SrLaGaGe (Amm2)
functional: r2SCAN
electrons per atom (filled shells, Ga 4p): 2.5
band centre from the Fermi level (filled shells, Ga 4p): -1.64 eV
electrons per atom (filled shells, Ge 4s): 1.4
band centre from the Fermi level (filled shells, Ge 4s): -8.28 eV
electrons per atom (filled shells, Ge 4p): 3.1
band centre from the Fermi level (filled shells, Ge 4p): -2.11 eV

Al2ZnNi4Y (R-3m)
functional: r2SCAN
electrons per atom (filled shells, Y 4d): 2.1
band centre from the Fermi level (filled shells, Y 4d): -1.93 eV
electrons per atom (filled shells, Ni 3d): 9.0
band centre from the Fermi level (filled shells, Ni 3d): -1.90 eV
electrons per atom (filled shells, Zn 3d): 9.9
band centre from the Fermi level (filled shells, Zn 3d): -7.55 eV

AuSb3S (P21/m)
functional: r²SCAN+rVV10
electrons per atom (filled shells, Au 5d): 9.5
band centre from the Fermi level (filled shells, Au 5d): -5.63 eV
electrons per atom (filled shells, Sb 5s): 1.8
band centre from the Fermi level (filled shells, Sb 5s): -9.26 eV
electrons per atom (filled shells, Sb 5p): 3.1
band centre from the Fermi level (filled shells, Sb 5p): -3.57 eV

Ir7Sc3P4 (C2/m)
functional: r2SCAN
electrons per atom (filled shells, Sc 3d): 1.9
band centre from the Fermi level (filled shells, Sc 3d): -3.02 eV
electrons per atom (filled shells, Ir 5d): 7.9
band centre from the Fermi level (filled shells, Ir 5d): -3.76 eV
electrons per atom (filled shells, P 3p): 3.5
band centre from the Fermi level (filled shells, P 3p): -6.09 eV

V2TlSbO8 (Pnma)
functional: r2SCAN
electrons per atom (filled shells, Sb 5s): 0.6
band centre from the valence band top (filled shells, Sb 5s): -7.91 eV
electrons per atom (filled shells, Sb 5p): 1.0
band centre from the valence band top (filled shells, Sb 5p): -4.87 eV
electrons per atom (filled shells, O 2p): 4.8
band centre from the valence band top (filled shells, O 2p): -2.03 eV

CoMnAs (P-62m)
functional: r2SCAN
electrons per atom (filled shells, Mn 3d): 5.6
band centre from the Fermi level (filled shells, Mn 3d): -3.22 eV
electrons per atom (filled shells, Co 3d): 8.0
band centre from the Fermi level (filled shells, Co 3d): -2.05 eV
electrons per atom (filled shells, As 4s): 1.6
band centre from the Fermi level (filled shells, As 4s): -12.88 eV

GaHf4PN2 (P-6m2)
functional: r2SCAN
electrons per atom (filled shells, P 3p): 3.7
band centre from the Fermi level (filled shells, P 3p): -3.93 eV
electrons per atom (filled shells, N 2p): 4.0
band centre from the Fermi level (filled shells, N 2p): -5.87 eV

Ni6B2As (Immm)
functional: r2SCAN
electrons per atom (filled shells, Ni 3d): 8.8
band centre from the Fermi level (filled shells, Ni 3d): -2.32 eV
electrons per atom (filled shells, B 2p): 2.8
band centre from the Fermi level (filled shells, B 2p): -5.47 eV
electrons per atom (filled shells, As 4s): 1.6
band centre from the Fermi level (filled shells, As 4s): -13.22 eV

TlPdEr (P-62m)
functional: r2SCAN
electrons per atom (filled shells, Er 5d): 2.0
band centre from the Fermi level (filled shells, Er 5d): -2.48 eV
electrons per atom (filled shells, Pd 4d): 9.3
band centre from the Fermi level (filled shells, Pd 4d): -3.26 eV
electrons per atom (filled shells, Tl 6s): 1.3
band centre from the Fermi level (filled shells, Tl 6s): -7.09 eV

GaBiO3 (Pnma)
functional: r2SCAN
electrons per atom (filled shells, Bi 6s): 1.8
band centre from the valence band top (filled shells, Bi 6s): -8.41 eV
electrons per atom (filled shells, Bi 6p): 1.2
band centre from the valence band top (filled shells, Bi 6p): -4.00 eV
electrons per atom (filled shells, Ga 4s): 0.5
band centre from the valence band top (filled shells, Ga 4s): -6.62 eV

NaC2N3 (P21/c)
functional: r2SCAN
electrons per atom (filled shells, C 2p): 2.0
band centre from the valence band top (filled shells, C 2p): -5.29 eV
electrons per atom (filled shells, N 2p): 3.7
band centre from the valence band top (filled shells, N 2p): -3.21 eV

PdSrSi3 (I4mm)
functional: r2SCAN
electrons per atom (filled shells, Pd 4d): 9.3
band centre from the Fermi level (filled shells, Pd 4d): -4.24 eV
electrons per atom (filled shells, Si 3p): 2.9
band centre from the Fermi level (filled shells, Si 3p): -3.64 eV

C3H7KN8O4 (P-1)
functional: r²SCAN+rVV10
electrons per atom (filled shells, K 3p): 6.0
band centre from the valence band top (filled shells, K 3p): -11.49 eV
electrons per atom (filled shells, C 2p): 2.0
band centre from the valence band top (filled shells, C 2p): -6.48 eV
electrons per atom (filled shells, O 2p): 4.8
band centre from the valence band top (filled shells, O 2p): -3.96 eV

Ba2Cu3VS6 (C2/c)
functional: r2SCAN
electrons per atom (filled shells, Ba 5p): 6.0
band centre from the valence band top (filled shells, Ba 5p): -13.17 eV
electrons per atom (filled shells, Cu 3d): 9.7
band centre from the valence band top (filled shells, Cu 3d): -2.45 eV
electrons per atom (filled shells, V 3d): 3.9
band centre from the valence band top (filled shells, V 3d): -3.34 eV

Mg3PtAg2 (P-3m1)
functional: r2SCAN
electrons per atom (filled shells, Pt 5d): 9.5
band centre from the Fermi level (filled shells, Pt 5d): -3.13 eV
electrons per atom (filled shells, Ag 4d): 9.9
band centre from the Fermi level (filled shells, Ag 4d): -5.47 eV

Ir2MgSr2 (C2/c)
functional: r2SCAN
electrons per atom (filled shells, Ir 5d): 8.6
band centre from the Fermi level (filled shells, Ir 5d): -1.97 eV